Simulation summary

When vanadium in place of an zirconium atom in amorphous ZrB2 (site-averaged) is calculated with r2SCAN (remark: not checked against measurements; a learned potential made the glass; some hops differ from the host atom's; sites were chosen for an easy hop of the host's atom), the Eb(solute–V_Zr), neighbouring pair, positive for attraction is -0.09 eV and the vacancy-hop activation energy relative to Zr self-diffusion (migration barrier difference minus binding energy) is 0.20 eV. When Li on Zr's site in amorphous Ni50Zr50 (mean over sites) is calculated with RPBE on r²SCAN geometries (remark: not checked against measurements; a learned potential made the glass; only 1 site gave a value; sites were chosen for an easy hop of the host's atom), the Eb(solute–V_Zr), neighbouring pair, positive for attraction is -0.10 eV and the vacancy exchange barrier with a neighboring Zr vacancy is 0.13 eV.